crystal  case  theory  remark  isotropic ²⁹Si hyperfine coupling a [MHz]  axial ²⁹Si hyperfine coupling b (A∥ = a + 2b) [MHz]
4H-carborundum  Hg incorporated on the Si sublattice (Hg_Si), 4H polytype, charge +1, spin 3/2, on the hexagonal site of Si, about C3v symmetry, nucleus: Si with 4 C at 1.86 to 1.88 Å, 1.86 Å from the atom with the most spin, mean of 3 alike, the lower in isotropic coupling's size of 2 such  HSE06 hybrid DFT  the isotropic part lacks core polarization  6.20  -0.24